Computed values

| crystal | space group | system | theory | remark | log10 of the solubility in He atoms per host atom (100 °C) | log10 of the solubility in He atoms per host atom (400 °C) | log10 of the solubility in He atoms per host atom (800 °C) |
|---|---|---|---|---|---|---|---|
| Pt | Fm-3m | He trapped at a vacancy, vacancies in equilibrium, under 1 bar of He, if no compound forms | PBEsol on rescaled r2SCAN geometries | not checked against measurements; run without spin, though r2SCAN would give the crystal moments | -34.4 | -21.8 | -15.9 |